DFT results

Within r²SCAN-L, ordered Mg<sub>0.25</sub>Cd<sub>0.5</sub>Hg<sub>0.25</sub>Se in No. 156 is found to have a m<sub>e</sub>* of 0.08 mₑ.

ordered Sn<sub>0.2</sub>Si<sub>0.4</sub>Ge<sub>0.4</sub> in No. 8 was studied in TASK, where its m<sub>e</sub>* equals 0.26 mₑ.

Ti<sub>2</sub>Tl<sub>2</sub>O<sub>7</sub> in No. 12 was studied in N12, where its m<sub>e</sub>* equals 0.91 mₑ.

ordered YSBr<sub>0.5</sub>I<sub>0.5</sub> in No. 25 was studied in rVV10, where its m<sub>e</sub>* equals 0.72 mₑ.

Within WC, Ba<sub>4</sub>Te<sub>3</sub>O in No. 221 is found to have a m<sub>e</sub>* of 0.38 mₑ.

Within r²SCAN+rVV10, Sn<sub>2</sub>CdO<sub>2</sub>Br<sub>2</sub> in No. 12 is found to have a m<sub>e</sub>* of 0.44 mₑ.

Within HSE, ordered PbHg<sub>0.5</sub>Zn<sub>1.5</sub>O<sub>3</sub> in No. 156 is found to have a m<sub>e</sub>* of 0.30 mₑ.

Within HSE, NbLa<sub>2</sub>NaO<sub>6</sub> in No. 146 is found to have a m<sub>e</sub>* of 2.20 mₑ.

Within r²SCAN, LaCsSeTe in No. 160 is found to have a m<sub>e</sub>* of 0.57 mₑ.

CdSrSSe in No. 160 was studied in GGA-PBEsol, where its m<sub>e</sub>* equals 0.16 mₑ.

AlCsSe<sub>3</sub> in No. 9 was studied in LAK (remark: doubtful), where its m<sub>e</sub>* equals 1.28 mₑ.

Within r²SCAN+D3(BJ), GaInSSe<sub>2</sub> in No. 160 is found to have a m<sub>e</sub>* of 0.15 mₑ.

Within r²SCAN, InTlNa<sub>2</sub>F<sub>6</sub> in No. 146 is found to have a m<sub>e</sub>* of 0.80 mₑ.

Within GGA-PBEsol, Rb2SF4Br2 in I4/mmm (remark: doubtful) is found to have a m<sub>e</sub>* of 0.45 mₑ.

LuAlTa2O8 in Cmmm was studied in r²SCAN (remark: doubtful), where its m<sub>e</sub>* equals 1.35 mₑ.

Al<sub>4</sub>ScP<sub>3</sub>Se<sub>3</sub> in No. 25 was studied in GGA-PBEsol, where its m<sub>e</sub>* equals 0.54 mₑ.

Within GLLB-SC, MgHgS2 in Cm is found to have a m<sub>e</sub>* of 0.21 mₑ.

Within r²SCAN, ordered Mg<sub>0.25</sub>Cd<sub>0.25</sub>Zn<sub>0.5</sub>O in No. 160 is found to have a m<sub>e</sub>* of 0.22 mₑ.

Within HSE, ordered Mg<sub>0.75</sub>Cd<sub>0.25</sub>Se<sub>0.5</sub>Te<sub>0.5</sub> in No. 160 is found to have a m<sub>e</sub>* of 0.18 mₑ.

Al2CS in P-4m2 was studied in GGA-PBEsol, where its m<sub>e</sub>* equals 0.26 mₑ.

Rb<sub>2</sub>SBr<sub>6</sub> in No. 225 was studied in GGA-PBEsol, where its m<sub>e</sub>* equals 0.32 mₑ.

Co3IrSb4Te4 in R3 was studied in r²SCAN, where its m<sub>e</sub>* equals 1.74 mₑ.

Rb2InBiBr6 in R3 was studied in r²SCAN, where its m<sub>e</sub>* equals 0.43 mₑ.

ZrSr<sub>2</sub>Ba<sub>4</sub>O<sub>8</sub> in No. 139 was studied in DFT-LDA, where its m<sub>e</sub>* equals 0.58 mₑ.